HfO2 with the monoclinic P21/c structure, Gd acceptors on 6.25% of the cation sublattice, O-site vacancies (1.56%) providing charge compensation, Hf30Gd2O63 SQS supercell, one configuration, matched to the polar phase's (001) plane at -2% biaxial strain, own lowest-energy orientation by r²SCAN+rVV10 -> unit-cell volume per cation site 33.79 Å^3, (σxx + σyy)/2 with z along the plane normal, tensile positive -10.1 GPa
wurtzite GaN doped with 50% Sc on the cation sites, zero stress, one Ga24Sc24N48 SQS supercell, coherent switching path through the planar layered-hexagonal structure by r²SCAN+rVV10 -> volume per cation site (TS) 24.17 Å^3, c/a ratio at the transition state 1.279, computed band gap (at the transition state) 1.76 eV
polar orthorhombic (Pca21) HfO2 with Al on 6.25% of the cation sites and compensating vacancies on 1.56% of the O sites, (001) layer under equibiaxial strain of -1%, one Hf30Al2O63 special quasi-random cell, domain-wall-free switching with interchange of spacer and polar sublayers by r²SCAN+rVV10 -> volume per cation site (TS) 32.40 Å^3, computed band gap (at the transition state) 4.45 eV
wurtzite AlN with Gd on 33.3% of the cation sites, (0001) film at -3% biaxial strain, one quasi-random Al32Gd16N48 cell, uniform polarization reversal through the layered hexagonal structure by r²SCAN+rVV10 (remark: 4f levels left out) -> volume per cation site (TS) 26.63 Å^3, c/a ratio at the transition state 1.793, computed band gap (at the transition state) 1.55 eV
polar orthorhombic (Pca21) ZrO2 with Al on 6.25% of the cation sites and compensating vacancies on 1.56% of the O sites, clamped to the polar phase's (111) plane at 0% biaxial strain, in its own lowest orientation, one quasi-random Zr30Al2O63 cell by r²SCAN+rVV10 -> unit-cell volume per cation site 33.59 Å^3, (σxx + σyy)/2 with z along the plane normal, tensile positive -0.2 GPa
polar orthorhombic (Pca21) ZrO2 with Ba on 3.12% of the cation sites and compensating vacancies on 1.56% of the O sites, (111)-oriented film at +2% biaxial strain, single Zr31BaO63 special quasirandom structure, lowest unconstrained polarization-switching path found for 32 formula units by r²SCAN+rVV10 -> volume per cation site (TS) 34.79 Å^3, computed band gap (at the transition state) 4.22 eV
Si-doped antipolar orthorhombic Pbca Hf0.5Zr0.5O2 with 6.25% of the cation sites occupied by Si, Hf15Zr15Si2O64 SQS supercell, one configuration, matched to the polar phase's (111) plane at -1% biaxial strain, own lowest-energy orientation by r²SCAN+rVV10 -> unit-cell volume per cation site 32.72 Å^3, (σxx + σyy)/2 with z along the plane normal, tensile positive -1.4 GPa
HfO2:Zr (antipolar Pbca, 50% of cation sites, adjacent cation planes ⊥ polar-phase b filled sequentially), fully relaxed Hf16Zr16O64 supercell by r²SCAN+rVV10 -> unit-cell volume per cation site 33.25 Å^3
wz-Al0.75Sc0.25N:Ca,Zr with 8.33% Ca and 8.33% Zr as percentages of all cation sites, fully relaxed Al28Sc12Zr4Ca4N48 supercell, one special quasi-random structure by r²SCAN+rVV10 -> unit-cell volume per cation site 24.22 Å^3, ratio of lattice constants c/a 1.506, mean wurtzite internal parameter u 0.4003
wurtzite ZnO with Mg on 16.7% of the cation sites, (0001) film at 0% biaxial strain, one quasi-random Zn40Mg8O48 cell by r²SCAN+rVV10 -> unit-cell volume per cation site 23.42 Å^3, ratio of lattice constants c/a 1.603, mean wurtzite internal parameter u 0.3812, (σxx + σyy)/2 with z along the plane normal, tensile positive 0.0 GPa
non-polar orthorhombic (Pbcn) HfO2 with Al on 6.25% of the cation sites and F on 3.12% of the anion sites, stress-free, one quasi-random Hf30Al2O62F2 cell by r²SCAN+rVV10 -> unit-cell volume per cation site 35.86 Å^3
polar orthorhombic (Pca21) HfO2, (101) film at -3% biaxial strain, uniform polarization reversal with the polar and spacer layers swapping roles by r²SCAN+rVV10 -> volume per cation site (TS) 33.22 Å^3, computed band gap (at the transition state) 5.14 eV
wz-AlN:Ga,La with 16.7% Ga and 16.7% La as percentages of all cation sites, fully relaxed Al32Ga8La8N48 supercell, one special quasi-random structure by r²SCAN+rVV10 -> unit-cell volume per cation site 23.94 Å^3, ratio of lattice constants c/a 1.602, mean wurtzite internal parameter u 0.3820
GaN (wurtzite), Sc content 41.7% of all cation sites, Sc in alternate (0001) layers only, fully relaxed Ga28Sc20N48 supercell by r²SCAN+rVV10 -> unit-cell volume per cation site 25.08 Å^3, ratio of lattice constants c/a 1.574, mean wurtzite internal parameter u 0.3862
polar orthorhombic (Pca21) HfO2 with Fe on 6.25% of the cation sites and compensating vacancies on 1.56% of the O sites, zero external stress, single Hf30Fe2O63 SQS cell, concerted ferroelectric switching by O migration across the cation layers via Pbcm by r²SCAN+rVV10 -> volume per cation site (TS) 32.33 Å^3, computed band gap (at the transition state) 1.77 eV
rock salt GaN with Mg on 12.5% of the cation sites and compensating vacancies on 4.17% of the N sites, stress-free, one quasi-random Ga42Mg6N46 cell by r²SCAN+rVV10 -> unit-cell volume per cation site 19.04 Å^3
polar o-phase of HfO2 (Pca2_1) with Sn substituting 3.12% of the cations and 1.56% of the O sites left vacant without charge compensation, fully relaxed Hf31SnO63 supercell, one special quasi-random structure by r²SCAN+rVV10 -> unit-cell volume per cation site 33.17 Å^3, average anion off-centering along the polar direction, relative to the fluorite sites 0.281 Å
wurtzite Al0.67Sc0.33N doped with 8.33% Ga on the cation sites, (0001) film, biaxial strain ε = 0%, one quasi-random cation arrangement in an Al28Sc16Ga4N48 cell by r²SCAN+rVV10 -> unit-cell volume per cation site 23.19 Å^3, ratio of lattice constants c/a 1.537, mean wurtzite internal parameter u 0.3938, (σxx + σyy)/2 with z along the plane normal, tensile positive 0.0 GPa
(Mg, Si) co-doped layered hexagonal GaN with 8.33% Mg and 8.33% Si on the cation sites, layers held flat, fully relaxed Ga40Mg4Si4N48 supercell, one special quasi-random structure by r²SCAN+rVV10 -> unit-cell volume per cation site 21.78 Å^3, ratio of lattice constants c/a 1.390
tetragonal polymorph of ZrO2 (P42/nmc) with titanium replacing 6.25% of the host cations, Zr30Ti2O64 SQS supercell, one configuration, matched to the polar phase's (001) plane at -2% biaxial strain, own lowest-energy orientation by r²SCAN+rVV10 -> unit-cell volume per cation site 33.38 Å^3, (σxx + σyy)/2 with z along the plane normal, tensile positive -3.0 GPa
ZrO2 with the monoclinic P21/c structure, Ga acceptors on 12.5% of the cation sublattice, O-site vacancies (3.12%) providing charge compensation, Zr28Ga4O62 SQS supercell, one configuration, matched to the polar phase's (001) plane at -2% biaxial strain, own lowest-energy orientation by r²SCAN+rVV10 -> unit-cell volume per cation site 33.50 Å^3, (σxx + σyy)/2 with z along the plane normal, tensile positive -6.2 GPa
Pca2_1 ZrO2:(La,Gd) with 3.12% La and 3.12% Gd on the cation sublattice and 1.56% charge-compensating V_O on the O sublattice, zero pressure, single Zr30LaGdO63 SQS realization, lowest switching path found with all atoms free to move independently, 32 f.u. by r²SCAN+rVV10 (remark: 4f levels left out) -> volume per cation site (TS) 34.50 Å^3, computed band gap (at the transition state) 4.05 eV
(Mg, Hf) co-doped layered hexagonal GaN with 4.17% Mg and 4.17% Hf on the cation sites, layers held flat, fully relaxed Ga44Mg2Hf2N48 supercell, one special quasi-random structure by r²SCAN+rVV10 -> unit-cell volume per cation site 22.46 Å^3, ratio of lattice constants c/a 1.405
layered hexagonal AlN alloyed with In (33.3% of the cation sublattice), flat layers imposed, εxx = εyy = +3% referred to the wurtzite phase's (0001) plane, one SQS realization, Al32In16N48 by r²SCAN+rVV10 -> unit-cell volume per cation site 22.46 Å^3, ratio of lattice constants c/a 1.393, (σxx + σyy)/2 with z along the plane normal, tensile positive -10.3 GPa
cerium-substituted tetragonal ZrO2 (P42/nmc) with a cation doping level of 12.5% and sequential dopant filling of adjacent cation layers parallel to (100) of the ferroelectric phase, fully relaxed Zr28Ce4O64 supercell by r²SCAN+rVV10 -> unit-cell volume per cation site 34.36 Å^3
wurtzite GaN doped with 16.7% Lu on the cation sites, (0001)-oriented film at -2% biaxial strain, single Ga40Lu8N48 special quasirandom structure, lowest unconstrained polarization-switching path found for 48 formula units by r²SCAN+rVV10 -> volume per cation site (TS) 24.10 Å^3, c/a ratio at the transition state 1.699, computed band gap (at the transition state) 2.35 eV
wurtzite Al0.75Sc0.25N co-doped with Be on 2.08% of cation sites and O on 2.08% of anion sites, fully relaxed Al35Sc12BeN47O supercell, one special quasi-random structure by r²SCAN+rVV10 -> unit-cell volume per cation site 22.38 Å^3, ratio of lattice constants c/a 1.547, mean wurtzite internal parameter u 0.3906
zb-AlN:Hf with Hf on 18.8% of cation sites and compensating cation vacancies on 6.25%, fully relaxed Al36Hf9N48 supercell, one special quasi-random structure by r²SCAN+rVV10 -> unit-cell volume per cation site 22.12 Å^3
Al0.67Sc0.33N, layered hexagonal, buckling suppressed by constraint, Hf dopant on 18.8% and compensating V_cation on 6.25% of cation sites, fully relaxed Al20Sc16Hf9N48 supercell, one special quasi-random structure by r²SCAN+rVV10 -> unit-cell volume per cation site 23.69 Å^3, ratio of lattice constants c/a 1.246
polar orthorhombic (Pca21) Hf0.5Zr0.5O2 with S on 6.25% of the anion sites, fully relaxed Hf16Zr16O60S4 supercell, one special quasi-random structure by r²SCAN+rVV10 -> unit-cell volume per cation site 34.57 Å^3, average anion off-centering along the polar direction, relative to the fluorite sites 0.359 Å
indium-doped wurtzite AlN, 16.7% of cation sites, column-ordered along the c direction, stress-free Al40In8N48 supercell, coherent polarization reversal via the layered hexagonal structure by r²SCAN+rVV10 -> volume per cation site (TS) 21.12 Å^3, c/a ratio at the transition state 1.294, computed band gap (at the transition state) 2.58 eV
Sc-substituted AlN in the rocksalt structure (Sc cation-site fraction 41.7%), fully relaxed Al28Sc20N48 supercell, one special quasi-random structure by r²SCAN+rVV10 -> unit-cell volume per cation site 19.23 Å^3